{"compound": "Pd3S2", "space_group": "R32", "system": "(10-10) surface", "method": "r2SCAN", "energy of sulfur adsorption with the regularized-restored SCAN (r²SCAN) functional [eV]": -0.163}
{"compound": "magnesium copper silicide Mg6Cu16Si7", "space_group": "Fm-3m", "method": "r2SCAN", "energy of sulfur adsorption with the regularized-restored SCAN (r²SCAN) functional [eV]": -2.06, "r2SCAN adsorption energy of H relative to that of S [eV]": 1.70}
{"compound": "lanthanum magnesium silicide La2MgSi2", "space_group": "P4/mbm", "method": "r2SCAN", "remark": "−3.38 eV on another face", "energy of sulfur adsorption with the regularized-restored SCAN (r²SCAN) functional [eV]": -2.76}
{"compound": "calcium copper silicide CaCu6Si2", "space_group": "P4/mmm", "method": "r2SCAN", "energy of sulfur adsorption with the regularized-restored SCAN (r²SCAN) functional [eV]": -2.00}
{"compound": "Ba3Ag4Sn4 intermetallic", "space_group": "Immm", "system": "(001) surface plane", "method": "r2SCAN", "energy of sulfur adsorption with the regularized-restored SCAN (r²SCAN) functional [eV]": -2.39}
{"compound": "Hf2Ta2Al3 intermetallic", "space_group": "P6/mmm", "system": "(0001) surface plane, slab: large", "method": "r2SCAN", "energy of sulfur adsorption with the regularized-restored SCAN (r²SCAN) functional [eV]": -4.20}
{"compound": "ErPtGa intermetallic", "space_group": "Pnma", "system": "(101) surface plane, slab: large", "method": "r2SCAN", "energy of sulfur adsorption with the regularized-restored SCAN (r²SCAN) functional [eV]": -2.543}
{"compound": "B19 MoRh (100) surface", "space_group": "Pmma", "system": "slab: large", "method": "r2SCAN", "energy of sulfur adsorption with the regularized-restored SCAN (r²SCAN) functional [eV]": -2.808}
{"compound": "zirconium rhodium boride ZrRh3B", "space_group": "Pm-3m", "method": "r2SCAN", "remark": "−2.62 eV on another face", "energy of sulfur adsorption with the regularized-restored SCAN (r²SCAN) functional [eV]": -3.117}
{"compound": "ScCu4In intermetallic", "space_group": "F-43m", "method": "r2SCAN", "energy of sulfur adsorption with the regularized-restored SCAN (r²SCAN) functional [eV]": -2.571}
{"compound": "SrPdCu intermetallic", "space_group": "Imma", "system": "(011) surface plane, slab: large", "method": "r2SCAN", "energy of sulfur adsorption with the regularized-restored SCAN (r²SCAN) functional [eV]": -2.668}
{"compound": "BaPd3Cu2", "space_group": "P6/mmm", "system": "(11-21) surface, slab: large", "method": "r2SCAN", "energy of sulfur adsorption with the regularized-restored SCAN (r²SCAN) functional [eV]": -2.74}
{"compound": "YMg2Cu9 intermetallic", "space_group": "P6_3/mmc", "method": "r2SCAN", "energy of sulfur adsorption with the regularized-restored SCAN (r²SCAN) functional [eV]": -3.179}
{"compound": "L10 TiGa (101) surface", "space_group": "P4/mmm", "system": "slab: large", "method": "r2SCAN", "energy of sulfur adsorption with the regularized-restored SCAN (r²SCAN) functional [eV]": -2.59}
{"compound": "CoPd2Te2", "space_group": "Ibam", "system": "(010) surface, slab: large", "method": "r2SCAN", "energy of sulfur adsorption with the regularized-restored SCAN (r²SCAN) functional [eV]": 1.014}